When an O atom (in a molecule with no bond to the surface; bonded to C; accepting an H bond from O) of intact adsorbed acetic acid on α-cristobalite SiO2(101) with 2.4 OSiMe3 and 2.4 OH per nm² (coverage 0.61 per nm²) is calculated with r2SCAN ΔSCF on r2SCAN+rVV10 geometries (remark: not checked against measurements; one of several forms of this termination; at best metastable, as a reacted form is lower), the ΔEB(O 1s) relative to C-bonded O in AcOH gas is -1.05 eV, the ΔBE_initial(O 1s) vs. O bonded to C in AcOH(g) is 0.13 eV and the screening contribution to the O 1s binding energy shift with respect to O bound to C in gaseous AcOH is -1.18 eV.

When the (Li_Zn–V_In) defect complex in monoclinic indium gallium zinc oxide [P2/m, #10] (with its cations ordered, on the In site with 6 O neighbours at a mean 2.19 Å, net spin 1 μB at charge -1 and 2 μB at charge -2, in a metastable form at charge -1) is calculated with DD-r2SCAN (remark: may be a broken-symmetry spin state; one charge is never the lowest (negative U)), the generalized coordinate change ΔQ, charge states -1/-2 is 3.29 amu^½ Å and the peak atomic displacement for the -1/-2 charge-state pair is 0.20 Å.